## AgAl3 in C2/m, started as C2/m
GGA-PBE results
ΔEf: -0.01 eV/atom